Computed values

Task: estimate the rev-vdW-DF2 result for CF3 on clean Ir(111) (adsorbed without dissociation, 0.98/nm²).
Answer: shortest C-Ir bond length between adsorbate and surface 2.08 Å

Q: What does rev-vdW-DF2 give for CH2CCCHCHCHCC adsorbed on IrAl(110) exposing both Al and Ir atoms?
A: The minimum adsorbate–surface C–Ir distance is 1.95 Å, the minimum adsorbate–surface C–Al distance is 2.21 Å and the largest C-C bond length inside the adsorbate is 1.46 Å.